According to r2SCAN molecular dynamics, the recoil ejection of HfCl4 from the surface of bare a-HfO₂ modified by 2:1 Cl-for-O replacement (7.5/nm²) (outward normal recoil on the HfCl₄ moiety as a whole, bridging ligands shared with neighbours included, surface coordination 2 Hf-Cl/1 Cl-Hf, Hf 1.39 Å down from the highest atom, 1.19 nm² surface cell, 0 K, 5.693 eV, one trajectory) (remark: a learned potential made the glass) has a perpendicular kinetic energy E_⊥ of HfCl₄ at 251.04 fs of 1.93 eV, a perpendicular kinetic energy E_⊥ of HfCl₄ at 299.03 fs of 1.53 eV, a perpendicular kinetic energy E_⊥ of HfCl₄ at 353.03 fs of 1.41 eV, a perpendicular kinetic energy E_⊥ of HfCl₄ at 410.03 fs of 1.18 eV, a perpendicular kinetic energy E_⊥ of HfCl₄ at 470.03 fs of 1.01 eV and a perpendicular kinetic energy E_⊥ of HfCl₄ at 536.03 fs of 0.94 eV.

According to r2SCAN meta-GGA, a Zn atom (bonded to 4 O; 3.83 Å from the defect) at interstitial H (charge -1; as a hydroxyl; nearest metals Zn at 2.4 Å, Zn at 2.5 Å, Zn at 2.5 Å, Zn at 2.5 Å and In at 3.1 Å) in amorphous In-Zn oxide (In:Zn = 1:2) (remark: not checked against measurements; a learned potential made the glass; it may ionize in a larger cell; metals trap two of the electrons, and in HSE06 such forms are almost never as stable as charge +1; includes a lasting rearrangement of the glass; without the cell's charged background, about 0.2 eV higher per unit of positive charge; with the core hole its sign may differ) has an initial-state Zn 1s core-level binding energy shift relative to the Zn average in the defect-free film of 0.55 eV and a defect-induced initial-state shift in the Zn 1s binding energy of the same atom of 0.40 eV.

At the harmonic transition-state theory on optB88-vdW//rev-vdW-DF2 level, the reaction HCOOH* → CHOH* + O* on Rh(111) precovered with 3.0 PF3 per nm² (1.01 nm² cell) (remark: the same calculation in rev-vdW-DF2 missed its lab check on clean surfaces' barriers; the barrier may be too high, as the path starts above the reactants' lowest state) shows a log10 of the forward rate constant in s⁻¹ at 200 °C of 1.2, a log10 of the forward rate constant in s⁻¹ at 300 °C of 3.1 and a log10 of the forward rate constant in s⁻¹ at 400 °C of 4.4.

According to PBEsol on HSE06 geometries, C on O's site next to N on O's site in monoclinic ZrO2 (space group P21/c) (charge 0, spin 1/2, on the O site with 4 Zr at a mean 2.21 Å and the O site with 3 Zr at a mean 2.09 Å, about C1 symmetry, nucleus: Zr with 6 O at 2.08 to 2.21 Å and 1 C at 2.46 Å, 3.04 Å from the atom with the most spin) (remark: this charge is never the stable one; the isotropic part lacks core polarization) has an axial hyperfine parameter b of ⁹¹Zr (defined by A∥ = a + 2b) of -9.58 MHz.

According to LAK on r2SCAN geometries, an O atom (bonded to 4 Zn; 3.84 Å from the defect) at an O vacancy with one H 2.1 Å away (charge -1; as H on metal; the missing O was bonded to 1 Ga and 3 Zn; the metals nearest to the vacant site are Ga at 1.5 Å, Zn at 1.7 Å, Zn at 1.8 Å, Zn at 2.0 Å and Zn at 3.3 Å) in a-In–Ga–Zn–O with cation ratio In:Ga:Zn = 1:1:2 (remark: such values missed their lab check; a learned potential made the glass; it may ionize in a larger cell; metals trap two of the electrons, and in HSE06 such forms are almost never as stable as charge +1) has a ¹⁷O NMR quadrupolar coupling parameter C_Q of 2.63 MHz.

According to harmonic transition-state theory on RPBE//rev-vdW-DF2, the reaction Co(Me-amd)2* → Co(CH3NC(CH2)NCH3)(Me-amd)* + H* on Si-terminated CoSi2(111) precovered with 8.1 Cl per nm² (1.49 nm² cell, Me-amd: N,N'-dimethylacetamidinate) (remark: the surface itself rearranges; may be too fast, as any rise to the separated fragments isn't counted) has a log10 γ (reaction probability per gas-phase collision with the surface, no blocking by the layer, 300 °C) of -31.9.

At the r2SCAN meta-GGA level, wurtzite-structure AlN containing 8.33 at.% magnesium and 8.33 at.% zirconium relative to total cations (film orientation (0001), -2% biaxial strain, single quasi-random Al₄₀Mg₄Zr₄N₄₈ supercell, lowest unconstrained path located for switching 48 formula units) (remark: not checked against measurements) shows a polarization switching barrier of 85.6 meV per formula unit.

At the B3LYP-D4/C-PCM with 12 explicit outer waters level, aqueous [VO(C6H6O7)(OH)(H2O)] (octahedral, singlet, ligand bound by 1 alcohol O and 2 carboxyl O, protonated at carboxyl O ×2; ligand, in any protonation state: citrate) shows a mean interatomic distance from V to the ligand's alcoholic O of 1.836 Å, an average bond distance between V and the carboxyl O of the ligand of 2.236 Å, a mean V–oxo bond distance of 1.583 Å, an average V–OH bond length of 1.785 Å, an average V–O distance to the coordinated water molecules of 1.988 Å and a number of solute–H···OH₂ hydrogen bonds to the outer waters of 5.

According to GGA-PBEsol, Si-for-Ti substitutional defect at the coincidence heterointerface between C54 TiSi₂(001) and N-terminated TiN(111) (a single antisite atom per 1.38 nm², 7:19 in-plane cell ratio, misoriented by 4.2°, TiN strained -3.1%/-3.6%, shortest axis taken as a and longest as c) (remark: not checked against measurements; an idealized interface, with no sites tried inside the TiN) has an energy of the solute at its most stable segregation site minus that on a substitutional site in bulk TiSi₂ of -1.72 eV.

At the optB88-vdW//rev-vdW-DF2 level, the reaction CH2N(CH)CH2* → CH2NCH2* + CH* on Pt(111) (remark: not checked against measurements) shows a reaction energy E_rxn, non-interacting separate adsorbates of -0.75 eV.

At the r2SCAN meta-GGA level, cubic In₂O₃ (space group Ia3̄) (cubic bixbyite, relaxed uniaxial tension in the [111] direction) shows a tensile stress (true) at 13.3% extension of 14.8 GPa, a tensile stress (true) at 15% extension of 14.6 GPa and a tensile stress (true) at 17.5% extension of 13.5 GPa.

According to r2SCAN meta-GGA, Zn on Ga's site next to interstitial Li in zinc-blende GaAs (space group F-43m) (charge 0, C2v symmetry) has a mean bond length d_Li–As from the defect Li to its 4 nearest As atoms (64-atom host supercell, 1×1×1 k-mesh) of 2.496 Å and a total magnetic moment (spin contribution) of 0 μB.